HSE06 run on O interstitial at the NiGe(010)/Ge(001) interface, 1.55 x 10^14 cm^-2 (remark: another sort of site lies lower; an idealized interface; the same calculation in r2SCAN failed its lab check) finished: energy of an interstitial in bulk Ge relative to the main interface site = 0.40 eV, energy of the interstitial configuration at the interface, measured from the primary interface site = 0.00 eV, site energy w.r.t. the main interface site (substituting for Ge, 1st NiGe atomic layer) = -0.20 eV, energy of an interstitial in NiGe away from the interface, relative to the main interface site = 1.91 eV
r2SCAN+rVV10 run on ZrN (100) [Fm-3m]/Lu2O3 (100) [Ia-3] interface finished: minimum distance across the interface d_min = 2.06 Å, interface dipole barrier = 0.59 eV